Relaxed structures from a DFT study of interstitial Au in SiC (P63mc); 4H polytype

They can include metastable forms, forms that only their symmetry keeps from distorting, and reference structures, such as a clean host or a free molecule. Many lattices were held, and may come from another functional. Learned potentials proposed many of the starting structures, and made any amorphous part.

A supercell with the defect (1 Au, 80 C and 80 Si atoms, net moment 1 μB), relaxed in HSE06:
161
Lattice="-6.1558 10.6622 0 7.6948 -2.6655 -10.0772 -12.3116 -5.3311 0" pbc="T T T"
Si -3.107 -5.494 -10.066
Si 1.676 -2.674 -10.076
Si -4.847 -2.558 -10.069
Si 0.023 0.042 -10.069
Si 3.08 0.004 -10.075
Si -4.621 2.69 -10.071
Si 1.515 2.677 -10.075
Si 4.524 2.667 -10.073
Si 0.074 -5.351 -10.04
Si -0.743 -2.809 -9.684
C -6.158 -5.329 -8.198
C -3.069 -5.345 -8.194
C -7.712 -2.664 -8.185
C 1.582 -2.661 -8.164
C 4.633 -2.666 -8.188
C -4.64 -2.648 -8.196
C -9.235 0.003 -8.19
C -6.157 0.007 -8.191
C -3.072 0 -8.185
C 0.011 0.007 -8.179
C 3.082 0.002 -8.186
C -10.771 2.661 -8.189
C -7.69 2.668 -8.188
C -4.609 2.666 -8.179
C -1.54 2.66 -8.19
C 1.534 2.67 -8.184
C -3.07 5.329 -8.185
C 0.001 5.327 -8.187
C -6.13 5.314 -8.145
C -1.461 -2.643 -8.008
Si -4.621 -6.219 -7.566
Si -6.167 -3.555 -7.563
Si -3.074 -3.549 -7.582
Si -7.698 -0.883 -7.561
Si -4.619 -0.877 -7.556
Si 4.62 -0.89 -7.557
Si -9.23 1.777 -7.562
Si -6.152 1.781 -7.556
Si -3.078 1.774 -7.553
Si -0.001 1.783 -7.555
Si 3.07 1.777 -7.555
Si -1.539 4.435 -7.562
Si 1.54 4.445 -7.556
Si 0.005 7.104 -7.558
Si 0.075 -3.59 -7.461
Si -1.528 -0.854 -7.519
Si 1.553 -0.885 -7.543
Si -7.681 4.434 -7.546
Si -4.6 4.427 -7.535
Si -3.048 7.103 -7.543
C -7.695 -6.219 -5.663
C -9.237 -3.556 -5.664
C -6.151 -3.557 -5.68
C -3.076 -3.553 -5.681
C -10.776 -0.888 -5.662
C -7.697 -0.886 -5.666
C -4.616 -0.887 -5.663
C -12.312 1.778 -5.669
C -9.235 1.781 -5.668
C -6.159 1.777 -5.66
C -3.085 1.772 -5.66
C -0.009 1.774 -5.666
C -7.693 4.443 -5.654
C -1.552 4.433 -5.676
C -10.776 4.458 -5.686
C -1.538 -0.875 -5.637
C 1.54 -0.89 -5.649
C -4.613 4.435 -5.646
C -6.125 7.092 -5.597
C -3.067 7.104 -5.65
Si -7.683 -2.67 -5.066
Si -4.612 -2.667 -5.051
Si -10.773 2.688 -5.073
Si 1.529 2.662 -5.052
Si -0.019 5.325 -5.063
Si -9.229 -5.328 -5.033
Si -6.155 -5.326 -5.045
Si -1.532 -2.666 -5.041
Si -9.236 0.006 -5.035
Si -6.155 0 -5.04
Si -3.08 0.001 -5.03
Si 0.001 0.003 -5.029
Si -13.843 2.668 -5.033
Si -7.696 2.666 -5.037
Si -4.619 2.66 -5.032
Si -1.549 2.661 -5.046
Si -9.235 5.336 -5.046
Si -6.149 5.316 -5.013
Si -3.079 5.326 -5.033
Si -4.597 7.997 -5.011
C -10.791 -2.683 -3.173
C -7.657 -2.68 -3.195
C -4.605 -2.669 -3.162
C -12.36 -0.01 -3.195
C -6.151 -0.002 -3.151
C -10.778 2.726 -3.21
C -1.558 2.657 -3.161
C -12.311 5.342 -3.16
C -9.235 5.335 -3.156
C -3.098 5.329 -3.15
C -7.695 7.992 -3.151
C -9.227 -5.326 -3.143
C -9.251 0.007 -3.133
C -3.078 -0.004 -3.146
C -0.004 -0.007 -3.147
C -13.849 2.674 -3.143
C -7.697 2.665 -3.147
C -4.624 2.661 -3.143
C -6.164 5.323 -3.135
C -4.61 8.001 -3.13
Si -9.205 -1.856 -2.591
Si -12.337 -1.784 -2.551
Si -10.881 0.982 -2.601
Si -10.779 -4.458 -2.526
Si -7.681 -4.437 -2.512
Si -6.137 -1.781 -2.533
Si -3.073 -1.781 -2.521
Si -13.882 0.895 -2.525
Si -7.69 0.888 -2.522
Si -4.607 0.887 -2.519
Si -1.54 0.885 -2.521
Si -15.386 3.562 -2.509
Si -12.314 3.577 -2.514
Si -9.235 3.559 -2.529
Si -6.159 3.552 -2.509
Si -3.089 3.555 -2.52
Si -10.771 6.221 -2.524
Si -7.702 6.218 -2.519
Si -4.631 6.22 -2.512
Si -6.159 8.879 -2.517
C -11.27 1.211 -0.801
C -9.179 -2.166 -0.731
C -10.806 -4.538 -0.634
C -12.362 -1.788 -0.65
C -6.102 -1.781 -0.637
Au -10.323 -0.514 -0.581
C -14.031 0.923 -0.634
C -4.539 0.899 -0.626
C -1.524 0.887 -0.625
C -7.493 0.981 -0.639
C -9.232 3.548 -0.629
C -15.404 3.568 -0.619
C -12.345 3.635 -0.617
C -6.141 3.578 -0.614
C -3.094 3.561 -0.623
C -13.823 6.216 -0.612
C -10.766 6.22 -0.625
C -7.716 6.213 -0.623
C -4.672 6.231 -0.621
C -9.218 8.884 -0.623
C -6.174 8.859 -0.624
Si -3.042 -0.006 0
Si -13.873 2.696 -0.007
Si -10.824 2.746 0
Si -1.565 2.659 -0.006
Si -15.377 5.33 -0.002
Si -9.241 5.325 -0.004
Si -10.744 7.988 -0.003
Si -7.7 7.98 0
Si -4.628 8.001 -0.002
Si -6.175 10.618 -0.001
